First-principles data

Compound, System, Method, Remark, kt² [%]
wurtzite Al0.75Sc0.25N with P on 2.08% of the anion sites, "stress-free, one quasi-random Al36Sc12PN47 cell", r²SCAN, the same calculation in r2SCAN+rVV10 missed its lab check, 14.1
wurtzite polymorph of Al0.67Sc0.33N with As substituting for 2.08 of every 100 anions, "stress-free, one quasi-random Al32Sc16N47As cell", GGA-PBEsol, the same calculation in r2SCAN+rVV10 missed its lab check, 20.6
wurtzite AlN with In on 16.7% of the cation sites, "stress-free, one quasi-random Al40In8N48 cell", r2SCAN+rVV10, this method missed its lab check, 5.7
wurtzite AlN with Lu on 8.33% of the cation sites, "(0001) film at +2% biaxial strain, one quasi-random Al44Lu4N48 cell", LDA, the same calculation in r2SCAN+rVV10 missed its lab check, 17.7
wurtzite GaN with B on 8.33% of the cation sites, "(0001) film at -1% biaxial strain, one quasi-random Ga44B4N48 cell", r2SCAN+rVV10, not checked against measurements, 0.4
"wz-AlN:Be,Zr with 8.33% Be and 8.33% Zr as percentages of all cation sites", "stress-free, one quasi-random Al40Be4Zr4N48 cell", r2SCAN+rVV10, this method missed its lab check, 9.0
Lu-substituted wurtzite AlN (8.33% cation-site substitution), "stress-free, one quasi-random Al44Lu4N48 cell", GGA-PBEsol, the same calculation in r2SCAN+rVV10 missed its lab check, 10.0
La-substituted wurtzite AlN (33.3% cation-site substitution), "(0001) film at +3% biaxial strain, one quasi-random Al32La16N48 cell", r2SCAN+rVV10, this method missed its lab check, 5.1